Simulation summary

cubic As2Ir2O7 in No. 227 by LDA -> calculated band-gap energy 0.00 eV